DFT results

Q: What does PBEsol on HSE06 geometries give for an Au-for-Mg substitution (Au(Mg)) in B1 magnesium oxide (charge 0, spin 1/2, about D4h symmetry, nucleus: Mg with 6 O at 2.09 to 2.12 Å, 2.99 Å from the atom with the most spin, mean of 4 alike) (remark: the isotropic part lacks core polarization)?
A: The A_iso(²⁵Mg) is 0.79 MHz and the anisotropic ²⁵Mg hyperfine coupling constant b (A∥ = a + 2b) is -0.10 MHz.